Computed values

BaCaMgSbAs (Cmc21), at 600 K | r²SCAN+rVV10 | lattice thermal conductivity (κ_l) along [100]: 1.2 W/(m·K) | lattice thermal conductivity along the b axis: 0.86 W/(m·K) | c-axis phonon thermal conductivity k_ph: 1.2 W/(m·K)
Ni6O7 (P-1), at 600 K | r²SCAN+U | lattice thermal conductivity (κ_l) along [100]: 5.0 W/(m·K) | lattice thermal conductivity along the b axis: 5.0 W/(m·K) | c-axis phonon thermal conductivity k_ph: 4.0 W/(m·K)
Ba3NbF10 (barium niobium fluoride) (Cmcm, #63), at 300 K | r²SCAN | lattice thermal conductivity (κ_l) along [100]: 1.2 W/(m·K) | lattice thermal conductivity along the b axis: 1.1 W/(m·K) | c-axis phonon thermal conductivity k_ph: 1.7 W/(m·K)
MnGa2Se2S2 (P1), at 600 K | r²SCAN | lattice thermal conductivity (κ_l) along [100]: 3.3 W/(m·K) | lattice thermal conductivity along the b axis: 3.3 W/(m·K) | c-axis phonon thermal conductivity k_ph: 4.5 W/(m·K)
lanthanum(III) molybdate (C2/c, #15), at 600 K | r²SCAN | lattice thermal conductivity (κ_l) along [100]: 1.2 W/(m·K) | lattice thermal conductivity along the b axis: 1.0 W/(m·K) | c-axis phonon thermal conductivity k_ph: 0.98 W/(m·K)
BaYAgS3 (barium yttrium silver sulfide) (Cmcm, #63), at 300 K | r²SCAN | phonon thermal conductivity (κ_ph): 2.0 W/(m·K) | isotopically pure lattice thermal conductivity: 2.0 W/(m·K) | lattice thermal conductivity of a polycrystal with 100 nm grains: 1.5 W/(m·K) | phonon thermal diffusivity D_ph: 1.2 mm²/s | constant-volume heat capacity: 1.60 MJ/(m³ K) | anharmonic phonon linewidth as a percentage of phonon frequency (weighted by heat capacity): 2.7
D-type erbium disilicate, at 600 K | r²SCAN | lattice thermal conductivity (κ_l) along [100]: 3.1 W/(m·K) | lattice thermal conductivity along the b axis: 2.9 W/(m·K) | c-axis phonon thermal conductivity k_ph: 3.2 W/(m·K)
CaMg30VO32 (calcium magnesium vanadium oxide) (P4/mmm, #123), at 600 K | r²SCAN+U | lattice thermal conductivity (κ_l) along [100]: 14 W/(m·K) | lattice thermal conductivity along the b axis: 14 W/(m·K) | c-axis phonon thermal conductivity k_ph: 14 W/(m·K)
Sr2SiO3Cl2 (I4/m, #87), at 300 K | r²SCAN | lattice thermal conductivity (κ_l) along [100]: 0.94 W/(m·K) | lattice thermal conductivity along the b axis: 0.94 W/(m·K) | c-axis phonon thermal conductivity k_ph: 1.1 W/(m·K)
ZnMnF6 (zinc manganese fluoride) (P-31c, #163), at 300 K | r²SCAN+U | phonon thermal conductivity (κ_ph): 4.9 W/(m·K) | isotopically pure lattice thermal conductivity: 4.9 W/(m·K) | lattice thermal conductivity of a polycrystal with 100 nm grains: 3.7 W/(m·K) | phonon thermal diffusivity D_ph: 1.7 mm²/s | constant-volume heat capacity: 2.93 MJ/(m³ K) | anharmonic phonon linewidth as a percentage of phonon frequency (weighted by heat capacity): 2.6
orthorhombic yttrium cobaltite, at 600 K | r²SCAN+U | phonon thermal conductivity (κ_ph): 5.1 W/(m·K) | isotopically pure lattice thermal conductivity: 5.1 W/(m·K) | lattice thermal conductivity of a polycrystal with 100 nm grains: 3.9 W/(m·K) | phonon thermal diffusivity D_ph: 1.4 mm²/s | constant-volume heat capacity: 3.73 MJ/(m³ K) | anharmonic phonon linewidth as a percentage of phonon frequency (weighted by heat capacity): 2.7
Ba2Mg(BO3)2 (R-3m, #166), at 600 K | r²SCAN | lattice thermal conductivity (κ_l) along [100]: 2.0 W/(m·K) | lattice thermal conductivity along the b axis: 2.0 W/(m·K) | c-axis phonon thermal conductivity k_ph: 1.1 W/(m·K)
ScPSe2S2 (P-1, #2), at 600 K | r²SCAN+rVV10 | phonon thermal conductivity (κ_ph): 1.2 W/(m·K) | isotopically pure lattice thermal conductivity: 1.2 W/(m·K) | lattice thermal conductivity of a polycrystal with 100 nm grains: 0.98 W/(m·K) | phonon thermal diffusivity D_ph: 0.69 mm²/s | constant-volume heat capacity: 1.69 MJ/(m³ K) | anharmonic phonon linewidth as a percentage of phonon frequency (weighted by heat capacity): 4.4
KErO2 (potassium erbium oxide) (R-3m, #166), at 600 K | r²SCAN | phonon thermal conductivity (κ_ph): 4.6 W/(m·K) | isotopically pure lattice thermal conductivity: 4.6 W/(m·K) | lattice thermal conductivity of a polycrystal with 100 nm grains: 3.7 W/(m·K) | phonon thermal diffusivity D_ph: 1.8 mm²/s | constant-volume heat capacity: 2.56 MJ/(m³ K) | anharmonic phonon linewidth as a percentage of phonon frequency (weighted by heat capacity): 4.4
Ba3Hf2O7 (I4/mmm), at 300 K | r²SCAN | phonon thermal conductivity (κ_ph): 4.3 W/(m·K) | isotopically pure lattice thermal conductivity: 4.3 W/(m·K) | lattice thermal conductivity of a polycrystal with 100 nm grains: 3.2 W/(m·K) | phonon thermal diffusivity D_ph: 1.9 mm²/s | constant-volume heat capacity: 2.22 MJ/(m³ K) | anharmonic phonon linewidth as a percentage of phonon frequency (weighted by heat capacity): 2.7
ordered Sr0.8Ca0.2F2 (I4/m, #87), at 600 K | r²SCAN | lattice thermal conductivity (κ_l) along [100]: 2.6 W/(m·K) | lattice thermal conductivity along the b axis: 2.6 W/(m·K) | c-axis phonon thermal conductivity k_ph: 2.7 W/(m·K)